First-principles data

| crystal | symmetry | method | heat of formation [eV per atom] |
|---|---|---|---|
| Au4Si | I-42m | PBEsol | -0.05 |